Formula, Space group, Functional, Result
Bi2 Ca1, No. 63, r2SCAN+rVV10, number of electrons in occupied 6s states per Bi atom 1.9; normalized first moment of the occupied Bi 6s projected density of states about E_F -10.91 eV; number of electrons in occupied 6p states per Bi atom 3.7; normalized first moment of the occupied Bi 6p projected density of states about E_F -2.55 eV
Al1 In5 Y6, No. 65, r²SCAN, number of electrons in occupied 3p states per Al atom 2.2; normalized first moment of the occupied Al 3p projected density of states about E_F -2.16 eV
Cs3Rb2InBr6, C2/m, r2SCAN+rVV10, number of electrons in occupied 5p states per In atom 0.8; number of electrons in occupied 4p states per Br atom 5.7; centre of gravity of the occupied Br 4p states with respect to the top of the valence band -1.68 eV
Ti2FeCoPt2Al2, P-4m2, r²SCAN, number of electrons in occupied 3d states per Ti atom 2.9; normalized first moment of the occupied Ti 3d projected density of states about E_F -2.72 eV; number of electrons in occupied 3d states per Fe atom 6.9; normalized first moment of the occupied Fe 3d projected density of states about E_F -1.85 eV; number of electrons in occupied 3d states per Co atom 7.8; normalized first moment of the occupied Co 3d projected density of states about E_F -2.58 eV
Bi14O16(SeO4)5, C2, r²SCAN, number of electrons in occupied 6s states per Bi atom 1.8; centre of gravity of the occupied Bi 6s states with respect to the top of the valence band -7.91 eV; number of electrons in occupied 6p states per Bi atom 1.3; centre of gravity of the occupied Bi 6p states with respect to the top of the valence band -3.30 eV; number of electrons in occupied 4p states per Se atom 1.4; centre of gravity of the occupied Se 4p states with respect to the top of the valence band -5.91 eV
Na11 O8 Zn2, No. 25, r²SCAN, number of electrons in occupied 3d states per Zn atom 9.9; normalized first moment of the occupied Zn 3d projected density of states about E_F -4.67 eV; number of electrons in occupied 2p states per O atom 5.3; normalized first moment of the occupied O 2p projected density of states about E_F -1.22 eV
PuVCl5, P21/m, r2SCAN+U+rVV10, number of electrons in occupied 6d states per Pu atom 1.8; number of electrons in occupied 5f states per Pu atom 5.2; centre of gravity of the occupied Pu 5f states with respect to the top of the valence band -0.93 eV; number of electrons in occupied 3d states per V atom 3.6; centre of gravity of the occupied V 3d states with respect to the top of the valence band -0.97 eV; number of electrons in occupied 3p states per Cl atom 5.4
Ag4 In1 Mg3, No. 166, r²SCAN, number of electrons in occupied 4d states per Ag atom 9.9; normalized first moment of the occupied Ag 4d projected density of states about E_F -5.48 eV; number of electrons in occupied 5s states per In atom 1.5; normalized first moment of the occupied In 5s projected density of states about E_F -6.12 eV; number of electrons in occupied 5p states per In atom 3.2; normalized first moment of the occupied In 5p projected density of states about E_F -3.08 eV
Y2RuPt3Ge4, P-4m2, r²SCAN, number of electrons in occupied 4d states per Y atom 2.0; normalized first moment of the occupied Y 4d projected density of states about E_F -2.87 eV; number of electrons in occupied 4d states per Ru atom 7.5; normalized first moment of the occupied Ru 4d projected density of states about E_F -2.40 eV; number of electrons in occupied 5d states per Pt atom 8.9; normalized first moment of the occupied Pt 5d projected density of states about E_F -4.33 eV
Er1 Na3 Nd2 Te6, No. 12, r2SCAN+rVV10, number of electrons in occupied 5d states per Nd atom 1.9; number of electrons in occupied 5d states per Er atom 1.8; number of electrons in occupied 5s states per Te atom 1.7; centre of gravity of the occupied Te 5s states with respect to the top of the valence band -10.17 eV; number of electrons in occupied 5p states per Te atom 4.8; centre of gravity of the occupied Te 5p states with respect to the top of the valence band -1.74 eV
K1 Mn1 O4 Rb2, No. 44, r2SCAN+U, number of electrons in occupied 4p states per Rb atom 6.0; centre of gravity of the occupied Rb 4p states with respect to the top of the valence band -10.71 eV; number of electrons in occupied 3p states per K atom 5.9; centre of gravity of the occupied K 3p states with respect to the top of the valence band -13.66 eV; number of electrons in occupied 3d states per Mn atom 4.8; centre of gravity of the occupied Mn 3d states with respect to the top of the valence band -4.33 eV
Ir1 Ru1 V1 Zn1, No. 216, r²SCAN, number of electrons in occupied 3d states per V atom 3.8; normalized first moment of the occupied V 3d projected density of states about E_F -3.13 eV; number of electrons in occupied 4d states per Ru atom 7.5; normalized first moment of the occupied Ru 4d projected density of states about E_F -2.96 eV; number of electrons in occupied 5d states per Ir atom 8.1; normalized first moment of the occupied Ir 5d projected density of states about E_F -3.75 eV
Fe2 Ga4 Hf3, No. 12, r²SCAN, number of electrons in occupied 5d states per Hf atom 3.1; normalized first moment of the occupied Hf 5d projected density of states about E_F -2.34 eV; number of electrons in occupied 3d states per Fe atom 6.7; normalized first moment of the occupied Fe 3d projected density of states about E_F -2.46 eV; number of electrons in occupied 4s states per Ga atom 1.1; normalized first moment of the occupied Ga 4s projected density of states about E_F -7.17 eV
Sr3Pd4Sn2, C2/m, r²SCAN, number of electrons in occupied 4d states per Pd atom 9.5; normalized first moment of the occupied Pd 4d projected density of states about E_F -2.89 eV; number of electrons in occupied 5s states per Sn atom 1.5; normalized first moment of the occupied Sn 5s projected density of states about E_F -7.54 eV; number of electrons in occupied 5p states per Sn atom 3.3; normalized first moment of the occupied Sn 5p projected density of states about E_F -2.50 eV
Ba1 Ce2 Se3, No. 164, r2SCAN+rVV10, number of electrons in occupied 5p states per Ba atom 6.0; normalized first moment of the occupied Ba 5p projected density of states about E_F -14.40 eV; number of electrons in occupied 5d states per Ce atom 2.0; number of electrons in occupied 4f states per Ce atom 1.3; normalized first moment of the occupied Ce 4f projected density of states about E_F -0.65 eV; number of electrons in occupied 4p states per Se atom 4.8
UFeGeN, P4/nmm, r²SCAN, number of electrons in occupied 6d states per U atom 2.1; normalized first moment of the occupied U 6d projected density of states about E_F -4.09 eV; number of electrons in occupied 5f states per U atom 2.8; normalized first moment of the occupied U 5f projected density of states about E_F -1.40 eV; number of electrons in occupied 3d states per Fe atom 6.7; normalized first moment of the occupied Fe 3d projected density of states about E_F -2.75 eV
RaAcCuTe3, Cmcm, r2SCAN+rVV10, number of electrons in occupied 3d states per Cu atom 9.8; centre of gravity of the occupied Cu 3d states with respect to the top of the valence band -1.61 eV; number of electrons in occupied 6d states per Ac atom 2.0; number of electrons in occupied 5f states per Ac atom 0.5; centre of gravity of the occupied Ac 5f states with respect to the top of the valence band -2.45 eV; number of electrons in occupied 5s states per Te atom 1.7
Th2Ga2Te, R-3m, r2SCAN+rVV10, number of electrons in occupied 4p states per Ga atom 2.2; normalized first moment of the occupied Ga 4p projected density of states about E_F -3.21 eV; number of electrons in occupied 5s states per Te atom 1.6; normalized first moment of the occupied Te 5s projected density of states about E_F -12.42 eV; number of electrons in occupied 5p states per Te atom 4.2; normalized first moment of the occupied Te 5p projected density of states about E_F -4.22 eV
Ba2AgZn4Si3, P-4m2, r²SCAN, number of electrons in occupied 5p states per Ba atom 6.0; normalized first moment of the occupied Ba 5p projected density of states about E_F -13.54 eV; number of electrons in occupied 4d states per Ag atom 9.9; normalized first moment of the occupied Ag 4d projected density of states about E_F -5.36 eV; number of electrons in occupied 3d states per Zn atom 10; normalized first moment of the occupied Zn 3d projected density of states about E_F -7.63 eV
Cd1 Hg1 Te2, No. 156, r2SCAN+rVV10, number of electrons in occupied 5d states per Hg atom 10; centre of gravity of the occupied Hg 5d states with respect to the top of the valence band -6.87 eV; number of electrons in occupied 4d states per Cd atom 10; centre of gravity of the occupied Cd 4d states with respect to the top of the valence band -8.58 eV; number of electrons in occupied 5s states per Te atom 1.9; centre of gravity of the occupied Te 5s states with respect to the top of the valence band -11.14 eV
C16H13ClOS, No. 9, r2SCAN+rVV10, number of electrons in occupied 2p states per C atom 2.8; centre of gravity of the occupied C 2p states with respect to the top of the valence band -5.28 eV; number of electrons in occupied 1s states per H atom 0.7; centre of gravity of the occupied H 1s states with respect to the top of the valence band -6.17 eV; number of electrons in occupied 2p states per O atom 4.6; centre of gravity of the occupied O 2p states with respect to the top of the valence band -3.41 eV
Bi2 Co1 O6, No. 136, r2SCAN+U, number of electrons in occupied 6s states per Bi atom 1.0; normalized first moment of the occupied Bi 6s projected density of states about E_F -9.50 eV; number of electrons in occupied 6p states per Bi atom 1.1; normalized first moment of the occupied Bi 6p projected density of states about E_F -4.68 eV; number of electrons in occupied 3d states per Co atom 7.1; normalized first moment of the occupied Co 3d projected density of states about E_F -2.56 eV
Ag1 F1 O2 Sr2, No. 166, r²SCAN, number of electrons in occupied 4d states per Ag atom 9.7; centre of gravity of the occupied Ag 4d states with respect to the top of the valence band -2.41 eV; number of electrons in occupied 2p states per O atom 5.3; centre of gravity of the occupied O 2p states with respect to the top of the valence band -1.40 eV; number of electrons in occupied 2p states per F atom 5.8; centre of gravity of the occupied F 2p states with respect to the top of the valence band -4.36 eV
Ag1 At4 Li3, No. 121, r2SCAN+rVV10, number of electrons in occupied 4d states per Ag atom 9.9; centre of gravity of the occupied Ag 4d states with respect to the top of the valence band -2.57 eV; number of electrons in occupied 6p states per At atom 5.6; centre of gravity of the occupied At 6p states with respect to the top of the valence band -1.47 eV
Ga1 Te5 Y5, No. 12, r2SCAN+rVV10, number of electrons in occupied 4d states per Y atom 2.0; number of electrons in occupied 4s states per Ga atom 1.2; normalized first moment of the occupied Ga 4s projected density of states about E_F -5.74 eV; number of electrons in occupied 4p states per Ga atom 2.7; normalized first moment of the occupied Ga 4p projected density of states about E_F -0.85 eV; number of electrons in occupied 5s states per Te atom 1.7
SrMnCl6, C2/c, r2SCAN+U+rVV10, number of electrons in occupied 3d states per Mn atom 5.0; centre of gravity of the occupied Mn 3d states with respect to the top of the valence band -3.91 eV; number of electrons in occupied 3p states per Cl atom 5.5; centre of gravity of the occupied Cl 3p states with respect to the top of the valence band -1.79 eV
Ag3 Ga1 Pd4, No. 139, r²SCAN, number of electrons in occupied 4p states per Ga atom 2.1; normalized first moment of the occupied Ga 4p projected density of states about E_F -3.92 eV
Na2AsI5, Cm, r2SCAN+rVV10, number of electrons in occupied 4s states per As atom 2.0; centre of gravity of the occupied As 4s states with respect to the top of the valence band -10.14 eV; number of electrons in occupied 4p states per As atom 2.7; number of electrons in occupied 5p states per I atom 5.3; centre of gravity of the occupied I 5p states with respect to the top of the valence band -1.36 eV
Fe2 Hf3 Mn1, No. 123, r²SCAN, number of electrons in occupied 5d states per Hf atom 3.2; normalized first moment of the occupied Hf 5d projected density of states about E_F -2.25 eV; number of electrons in occupied 3d states per Mn atom 5.7; normalized first moment of the occupied Mn 3d projected density of states about E_F -2.29 eV; number of electrons in occupied 3d states per Fe atom 6.9; normalized first moment of the occupied Fe 3d projected density of states about E_F -1.60 eV
In2 Pt1 Rh1, No. 123, r²SCAN, number of electrons in occupied 5p states per In atom 2.0; normalized first moment of the occupied In 5p projected density of states about E_F -4.50 eV
Sc6CuSn2, P-62m, r²SCAN, number of electrons in occupied 5p states per Sn atom 3.4; normalized first moment of the occupied Sn 5p projected density of states about E_F -2.41 eV
Ba2 In5 Pd4, No. 69, r²SCAN, number of electrons in occupied 5p states per In atom 2.2; normalized first moment of the occupied In 5p projected density of states about E_F -2.70 eV